PET-OMAD-S (machine-learned potential) run on Ta4GaGeC2 (Amm2) finished: volume = 14.0 Å³ per atom
HSE06 hybrid DFT run on NbRuRhAl (P4mm), (110)-oriented surface, 4.2 Å film (remark: doubtful: it includes the strain energy of another functional's geometry) finished: E_surf = 2.20 J m⁻²
HSE06+D3(BJ) run on Zr2Sn3S5Se5 (Cm), nanosheet, 2 layers finished: theoretical direct gap Eg,dir = 1.343 eV
HSE06 hybrid DFT run on NaBiHf2O6 (C2/m), neutral v_O defect (2-fold site), 30-atom cell finished: theoretical widest DOS gap near the Fermi level EF = 2.189 eV, theoretical gap between the highest occupied and lowest unoccupied levels = 2.189 eV
optB88-vdW run on Cu2HgSnSe3S (Cm) finished: volume = 25.2 Å³ per atom
r2SCAN meta-GGA run on Pt9CuZn2 (P4/mmm), Ga substituting for Zn, 1 in 8 finished: substitutional energy = -0.20 eV
DFT (PBEsol) run on CrAlF6 (P-31c), neutral v_Cr defect, 48-atom cell finished: theoretical widest DOS gap near the Fermi level EF = 1.865 eV, theoretical gap between the highest occupied and lowest unoccupied levels = 0.000 eV
DFT (PBEsol) run on CsAlH2 (Cmcm), (100) surface, 14.8 Å film finished: theoretical direct gap Eg,dir = 0.311 eV
DFT (PBEsol) run on Sr3Ca3As4P2 (P-62m), neutral v_Sr defect, 36-atom cell (remark: doubtful) finished: net magnetic moment of the simulation cell (spin only) = 0.479 μ_B, largest local spin magnetic moment μ_spin = 0.029 μ_B
AM05 run on PbSnSSe (P2_1/m), Te_Se defect, 1 in 8 finished: substitutional energy = 0.50 eV
r2SCAN-L run on Ta3Mo2 (R-3m), neutral v_Mo defect, 35-atom cell, Ta-rich (remark: doubtful: it includes the strain energy of another functional's geometry) finished: defect formation energy = 2.87 eV
DFT-LDA run on D022 VAl3 (I4/mmm) finished: near-Fermi-level density of states (DOS, window half-width ≈ 0.4 eV) = 0.285 states/eV per atom
DFT (PBEsol) run on MnPt3 (P63/mmc), (0001) surface, 11.2 Å film finished: E_surf = 1.88 J m⁻²
r2SCAN+D3(BJ) run on CaInN (P4/nmm) finished: volume = 17.9 Å³ per atom
r2SCAN+rVV10 run on monazite-type anhydrous calcium sulfate, neutral O_i defect, 24-atom cell, from the pure elements finished: defect formation energy = 2.69 eV
HSE06 hybrid DFT run on NiAg2Zn5 (I4/mmm), (100)-oriented surface, 10.0 Å film (remark: doubtful: it includes the strain energy of another functional's geometry) finished: E_surf = 1.02 J m⁻²
PET-OMat-S (machine-learned potential) run on VPd5 (Cmmm) finished: shear modulus (VRH average) = 71.89 GPa, Hill Young's modulus EH = 189.4 GPa, Poisson's ratio (Voigt–Reuss–Hill average) = 0.318, longitudinal wave velocity of the polycrystalline aggregate = 4.979 km s⁻¹, transverse sound velocity vt of the polycrystalline aggregate = 2.574 km s⁻¹, Debye characteristic temperature from elastic data = 348.9 K
r2SCAN meta-GGA run on NiAs-type cobaltous sulfide, (10-10)-oriented surface, 11.4 Å film finished: average distance from each atom to its closest neighbor = 2.250 Å, distance between the top and bottom atomic planes of the slab = 10.32 Å, separation of the closest pair of atoms = 2.183 Å
DFT (PBEsol) run on SrMg2P2 (P-3m1), (11-20)-oriented surface, 6.4 Å film finished: electron affinity χ = 3.30 eV
r2SCAN meta-GGA run on BaInO3 (Pm-3m) finished: a = 4.218 Å
DFT (PBEsol) run on VCr3Mo2Ge2 (C2) finished: near-Fermi-level density of states (DOS, window half-width ≈ 0.4 eV) = 0.644 states/eV per atom, enthalpy of mixing ΔH_mix from the R32 end members Cr3Mo3Ge2 and V3Cr3Ge2 = -2.830 meV per atom
rVV10 run on PdPS (Pbcn), sheet, 2 layers finished: ionization energy = 5.83 eV
TM run on Li2OsCl6 (R-3) finished: near-Fermi-level density of states (DOS, window half-width ≈ 0.2 eV) = 0.616 states/eV per atom, spin polarization ratio near the Fermi energy = -100 %, largest local spin magnetic moment μ_spin = 1.464 μ_B
PBEsol+DMFT run on Ru2CoAl3 (P4/mmm), (101)-oriented surface, 5.6 Å film finished: largest long-lived d-shell local moment in the paramagnetic state = 0.351 μ_B, instantaneous d-shell moment (maximum over sites) = 1.524 μ_B, quasiparticle mass renormalization = 1.411